Task: estimate the HISS result for a regular Si-Si bond near the interface of SiO2 on relaxed Si0.25Ge0.75(001) (0.7 Å into the Si0.25Ge0.75 from interface 2, total charge 0, reaction: Si-Si + H2 → Si-H + H-Si) (remark: one path at one site in one model; not checked against measurements).
Answer: initial-state energy relative to the isolated neutral site and gas-phase H₂ 1.40 eV and energy of the reaction-path end point relative to the neutral site and H₂ at infinite separation 1.01 eV

Task: estimate the LAK on r2SCAN geometries result for a Zn atom (bonded to 4 O; 2.15 Å from the defect) at an O vacancy (charge +2; the missing O was bonded to 2 Ga and 2 Zn; nearest metals Zn at 1.6 Å, Zn at 2.1 Å, Ga at 2.4 Å, Ga at 2.9 Å and Zn at 3.1 Å) in amorphous gallium zinc oxide with an atomic Ga:Zn ratio of 1:2 (remark: such values missed their lab check; a learned potential made the glass; includes a lasting rearrangement of the glass).
Answer: C_Q(⁶⁷Zn) 39.4 MHz

Task: estimate the ωB97M-V without VV10//ωB97X-D3(BJ) result for gaseous TaBr (name: tantalum monobromide) (remark: not checked against measurements; a ground state's spin is unsure).
Answer: isotropic static electronic polarizability 14.4 Å^3

Task: estimate the harmonic transition-state theory on rev-vdW-DF2 result for the reaction Ru(EtCp)(dmpd)* + O* → Ru(dmpd)* + cyclo[C(CH2CH3)(O)CHCHCHCH]* on Ru(0001) (dmpd: 2,4-dimethylpentadienyl) (remark: this method missed its lab check on barriers; a lower path, on which other bonds change too, may exist; only an estimate, as no saddle converged).
Answer: base-10 logarithm of the per-site reverse rate constant in s⁻¹ at 300 °C and unit coverages -14.3

Task: estimate the PBE0-D3(BJ) result for gaseous Mo(SiH3)F5.
Answer: dipole moment 2.41 D, HOMO level -8.53 eV, calculated H-L gap 4.06 eV, E_ZPE 97.5 kJ mol⁻¹, standard absolute molar entropy, 298 K 407 J/(mol K) and harmonic IR peak position of the most intense band 723 cm^-1

Q: What does TASK give for near-interface oxygen vacancy in a-Al₂O₃/a-In₃GaZn₂O₈ (layer: amorphous In₃GaZn₂O₈, distance from interface 1: 5.4 Å, bonded atoms: 3 In + 1 Zn) (remark: one site in one model; shallow levels aren't counted; a nearby site is lower; a lower state of another sort isn't counted; a lower structure may be missing)?
A: The stable charge state q at E_F = E_V (amorphous In₃GaZn₂O₈) is 2 e and the thermodynamically stable charge state for E_F at the a-In₃GaZn₂O₈ CBM is 0.00 e.

Task: estimate the rev-vdW-DF2 on r2SCAN+rVV10 geometries result for the reaction Si-CH3 + HF → Si-F + CH4 of one molecule with one Si-CH3 bond in hydrogenated amorphous silicon carbide (SiC:H) with 42% H (modelled as Si40C44H60) (at one 1.88 Å bond picked for a low transition state, with the attacked Si bonded to 2 C and 2 Si, and the leaving C to 3 H and 1 Si at angles of 108°, 109° and 114° to the bond) (remark: barely checked against measurements; the glass is a bond-switching model; probably about 0.2 eV too low, to judge by coupled cluster on molecules).
Answer: TS energy (relative to the isolated molecule and bare glass) 1.17 eV and activation energy relative to the molecule's lowest-energy state next to the bond 1.27 eV

Q: What does hybrid DFT (HSE06) give for a Si vacancy in zircon-type O₄SiZr (charge -1, spin 1/2, about C1 symmetry, nucleus: O with 1 Si at 1.63 Å and 2 Zr at 2.17 to 2.23 Å, 2.67 Å from the atom with the most spin) (remark: the state is in doubt)?
A: The ¹⁷O isotropic hyperfine coupling constant is -6.67 MHz, the electron–nuclear dipolar coupling constant T for ¹⁷O (A∥ = A_iso + 2T) is -3.24 MHz, the electric quadrupole interaction constant eQV_zz/h of O-17 is -2.58 MHz, the η_EFG is 0.89, the net unpaired spin inside the atomic Voronoi polyhedron is 0.017 electrons and the atomic s spin population ρ_s (PAW sphere) is 0.001 electrons.

Task: estimate the ωB97X-D3(BJ) result for the transition state of the gas-phase ligand exchange SiH3N(CH3)2 + Al(CH3)3 → SiH2(CH3)(N(CH3)2) + AlH(CH3)2 (via the spin-singlet route).
Answer: imaginary frequency magnitude 164 cm^-1, length of the extra silicon-aluminum bond connecting the two reaction partners 2.62 Å, Si-Al Mayer bond order (extra bond between the reactants) 0.27 and sum of Hirshfeld charges on the atoms of the first reactant -0.01 e

Task: estimate the rev-vdW-DF2 result for freestanding 1T-SnSe₂ monolayer with one Cl adatom (remark: a carrier spreads over the cell; its spin or shape changed in this method; not checked against measurements).
Answer: binding energy of the free neutral atom to the sheet (positive if bound) 1.37 eV

Q: What does DFT (r2SCAN) give for an O atom (bonded to 2 In and 1 Zn; 2.90 Å from the defect) at interstitial H (charge +1; as a hydroxyl; nearest metals Zn at 2.3 Å, Zn at 2.5 Å, In at 2.5 Å, In at 2.7 Å and In at 2.9 Å) in amorphous InGaZnO_x (In/Ga/Zn molar ratio 5/1/6) (remark: not checked against measurements; a learned potential made the glass; without the cell's charged background, about 0.2 eV higher per unit of positive charge; with the core hole its sign may differ)?
A: The initial-state oxygen 1s core-electron binding energy minus its mean value in the film without defects is -0.58 eV and the ΔE_B(O 1s, initial state) with respect to the same site in the defect-free cell is 0.12 eV.

Task: estimate the collision theory for hard spheres 5 Å across result for vapor-phase SiCl₂ insertion into a bond of WCl₅ producing W(SiCl₃)Cl₄ (remark: not checked against measurements; no saddle was found, and the real rate may be far lower; may be far slower at low pressure).
Answer: log10 of an upper limit on the rate constant (cm³ molecule⁻¹ s⁻¹) at 100 °C in the high-pressure limit -9.6, log10 of an upper limit on the rate constant (cm³ molecule⁻¹ s⁻¹) at 200 °C in the high-pressure limit -9.5, log10 of an upper limit on the rate constant (cm³ molecule⁻¹ s⁻¹) at 300 °C in the high-pressure limit -9.5 and log10 of an upper limit on the rate constant (cm³ molecule⁻¹ s⁻¹) at 400 °C in the high-pressure limit -9.5

Q: What does scalar-relativistic MP2 give for an isolated neutral Be–Lu atom pair (lowest state found, head-on (180° c.m. scattering), c.m. energies) (remark: not checked against measurements; less sure, as one determinant describes the pair poorly)?
A: The distance of closest approach at 3 eV is 1.737 Å and the distance of closest approach at 10 eV is 1.354 Å.

Q: What does r2SCAN+rVV10 give for a 3-atom Rh cluster adsorbed on F-passivated Si(100)-2×1, one F bonded to every dimer atom (putative global minimum, including any reaction with the surface) (remark: this method missed its lab check; an atom lies within the surface; may include a change of the surface itself; it reacts with the surface, and a lower structure may well be missing)?
A: The −E_form per atom of the adsorbed cluster, relative to isolated adatoms (positive = stable) is 0.40 eV.

Task: estimate the harmonic transition-state theory on rev-vdW-DF2 result for the surface reaction CCCC(ads) → 2 C2(ads) on Ru/Si-terminated RuSi(110) (CsCl structure) (remark: this method missed its lab check on barriers; the surface itself rearranges).
Answer: log10 of the forward rate coefficient in s⁻¹ at 200 °C 0.8, log10 of the forward rate coefficient in s⁻¹ at 300 °C 3.0 and log10 of the forward rate coefficient in s⁻¹ at 400 °C 4.5

Q: What does r2SCAN on r2SCAN+rVV10 geometries give for a Hf atom (in Cl3Hf; bonded to 3 Cl, and to 2 O of the surface) of the adsorbed product of the step HfCl4 → HfCl3* + Cl* on bare hexagonal La2O3(0001) (coverage 0.83 per nm²) (remark: the product may have lower forms)?
A: The Bader effective charge of hafnium in the ground state is 2.41 e.

Q: What does DFT (r2SCAN) give for ZrO₂ with the monoclinic P21/c structure, Sr acceptors on 6.25% of the cation sublattice, O-site vacancies (3.12%) providing charge compensation (σ = 0, single SQS configuration, Zr₃₀Sr₂O₆₂) (remark: not checked against measurements)?
A: The tr(ε_∞)/3 is 4.72.

Q: What does DFT (r2SCAN) give for substitutional Zn on the Al site at the Σ5 (210)[001] symmetric tilt grain boundary in L1₂-ordered Al₃Sc (X_Al substitutional at the GB, distance to GB plane 1.9 Å, one X atom per 1.12 nm²) (remark: not checked against measurements)?
A: The E_seg vs. substitutional solute in bulk Al₃Sc (E_seg < 0: segregation favored) is -0.05 eV.

Q: What does ωB97X-D3(BJ) give for the transition state of the gas-phase reaction Zr(N(CH3)2)4 + SiH(NH2)3 → ZrH(N(CH3)2)3 + Si(NH2)3(N(CH3)2) (singlet path; second reactant: a molecular model of a hydride on nitride; surface modeled: silicon nitride) (remark: another of the model's groups binds in the highest saddle, which may lie too low)?
A: The interatomic distance R(Si-N) of the incipient bond is 1.90 Å and the BO_Mayer(Si–N) of the forming bond is 0.76.

Task: estimate the optB88-vdW//rev-vdW-DF2 result for the reaction CCHCHCHCC* → CHCHCHC* + C2* on Al-terminated Al3Ti(110) (remark: the same calculation in rev-vdW-DF2 missed its lab check; the barrier may be too low, as DFT didn't follow the whole path).
Answer: intrinsic activation energy of the surface step, from the adsorbed reactant 0.95 eV

Task: estimate the r2SCAN+rVV10//rev-vdW-DF2 result for AlH(CH₃)₂F* → AlH(CH₃)₂* + F* on the Al-terminated RuAl(100) surface (remark: this method puts whole depositions too far uphill).
Answer: reaction energy E_rxn, non-interacting separate adsorbates 0.42 eV

Task: estimate the r2SCAN + T-matrix and Boltzmann transport result for Al-site Ge in zincblende AlAs (F4̄3m) (+1 charge state, 1 × 10²⁰ defects per cm³, excluding phonon scattering by free carriers) (remark: this method missed its lab check on dopants that give free carriers; the defect's scattering is probably a little low).
Answer: average defect scattering rate of 0.5 THz phonons from the force-constant difference alone 0.0011 ns⁻¹, average defect scattering rate of 1 THz phonons from the force-constant difference alone 0.025 ns⁻¹, average defect scattering rate of 1.5 THz phonons from the force-constant difference alone 0.17 ns⁻¹, average defect scattering rate of 2 THz phonons from the force-constant difference alone 0.91 ns⁻¹, average defect scattering rate of 3 THz phonons from the force-constant difference alone 12 ns⁻¹ and average defect scattering rate of 4 THz phonons from the force-constant difference alone 7.9 ns⁻¹

Task: estimate the transition-state theory on optB88-vdW//r2SCAN+rVV10 (no better than guessing on published processes) result for the initial uptake of bis(ethylcyclopentadienyl)ruthenium after the inhibitor (dimethylamino)trimethylsilane (100 Pa; a layer with a one-molecule gap in each cell wherever it stays, which leaves SiOCH with none) on adsorbate-free W(110) against model SiOCH (methylated a-SiO₂, 2.8 Si-bound CH₃ and 1.4 OH per square nanometre) (precursor partial pressure 10 Pa) (remark: r2SCAN+rVV10 missed its lab check on sticking probabilities; first steps on ideal surfaces, not a film's selectivity; one patch of a glass that a learned potential made; the limits are for a further step that takes 1 s or no time; the slab may have a lower form; this approach missed its lab check on selectivity; uptake on SiOCH may be too high; uptake on W(110) may be too high).
Answer: lower bound on the orders of magnitude by which uptake is faster on W(110) than on SiOCH at 150 °C 14.4 and upper estimate of log10 of the uptake rate on W(110) relative to SiOCH at 150 °C 18.1

Q: What does transition-state theory on r2SCAN+rVV10 give for the reaction SiMe2(NMe2)2 → SiMe2(NMe2)* + NMe2* (SiMe2(NMe2)2 = bis(dimethylamino)dimethylsilane) on OH-terminated disordered RuO₂ layer on Ru(0001) at 3.8 OH/nm², modelling native ruthenium oxide (1.57 nm² supercell, gas pressure 10 Pa) (remark: this method missed its lab check on sticking probabilities; includes a change of the surface's moments; includes a rearrangement of the surface; one patch of a glass that a learned potential made; with estimated vibrations)?
A: The log10(r_net / s⁻¹) per site at 150 °C, competing reactions neglected is -1.2, the log10(r_net / s⁻¹) per site at 250 °C, competing reactions neglected is 0.1, the log10(r_net / s⁻¹) per site at 350 °C, competing reactions neglected is -0.2 and the log10(r_net / s⁻¹) per site at 450 °C, competing reactions neglected is -0.5.